Calculated properties

* free-standing monolayer 1H-MoS2 at 2% biaxial tension with two S vacancies, one in each face and as close as possible, plus one adsorbed Pd atom, adatom at its binding site: r2SCAN+rVV10 Bader charge of Pd -0.15 e, Hirshfeld moment of Pd 0.00 μB, net spin moment 0 μB, shortest Pd-Mo distance 2.65 Å